rVV10 predicts that Ge3S2Se2Te2 (space group P3m1) has a formation energy per atom of -0.1 eV atom⁻¹.
SevenNet-l3i5 (machine-learned potential) gives titanium orthosilicate (TiSiO4) (space group I-4) a formation energy per atom of -2.9 eV atom⁻¹.
BEEF-vdW gives PbZn3S3Te (space group P3m1) a formation energy per atom of -0.6 eV atom⁻¹.
r2SCAN meta-GGA gives AuAlS2 (space group C2/c) a formation energy per atom of -0.8 eV atom⁻¹.
BEEF-vdW predicts that ordered K2Sn0.5Ge0.5SeTe (space group Pm) has a formation energy per atom of -0.8 eV atom⁻¹.
optB86b-vdW predicts that ordered Sn0.5Ge0.5Se0.5Te0.5 (space group Pmn2_1) (remark: doubtful: it includes the strain energy of another functional's geometry) has a formation energy per atom of -0.3 eV atom⁻¹.
MS0 predicts that ordered InI0.5Cl0.5Br2 (space group P1) (remark: doubtful: it includes the strain energy of another functional's geometry) has a formation energy per atom of -0.9 eV atom⁻¹.
r2SCAN+SOC gives ordered Sn0.2Ge0.7Si0.1 (space group Cm) a formation energy per atom of 0.0 eV atom⁻¹.
r2SCAN+SOC predicts that Hg6ZnS2Se5 (space group R3m) (remark: doubtful: it includes the strain energy of another functional's geometry) has a formation energy per atom of -0.3 eV atom⁻¹.
MACE-MPA-0 (machine-learned potential) predicts that ordered Cd0.25Mg0.75O (space group P-4m2) has a formation energy per atom of -2.3 eV atom⁻¹.
DFT-LDA gives Ca2Sn3PbTe6 (space group C2) a formation energy per atom of -0.7 eV atom⁻¹.
N12 predicts that CoGeSi (space group F-43m) has a formation energy per atom of -0.4 eV atom⁻¹.